formula  system  functional  remark  result
single Au adatom on free-standing pristine monolayer 1H-MoS<sub>2</sub> under 6% biaxial tensile strain  adatom binding site, substrate supercell of 81 atoms  HSE06+rVV10 on r2SCAN+rVV10 geometries  the spin state depends on the k-mesh  E<sub>HOMO</sub> vs. vacuum level on the side with the atom -5.24 eV; lowest unoccupied level relative to vacuum on the atom side -4.90 eV
V_O–N complex near the a-Al<sub>2</sub>O<sub>3</sub>/bixbyite In<sub>2</sub>O<sub>3</sub>(001) interface  0.1 Å deep in a-Al<sub>2</sub>O<sub>3</sub>, measured from interface 1  HSE06  one site in one model; a nearby site is lower; a lower state of another sort isn't counted; a lower structure may be missing; a lower electronic state wasn't relaxed; includes a wider rearrangement of the stack; not checked against measurements  passivation reaction energy with respect to N<sub>2</sub> molecules, with the Fermi level at midgap of bixbyite In<sub>2</sub>O<sub>3</sub> (negative = exothermic) 1.17 eV; passivation reaction energy (negative if exothermic) from NH3, releasing 3/2 H2 (Fermi level at mid-gap of bixbyite In2O3) 2.28 eV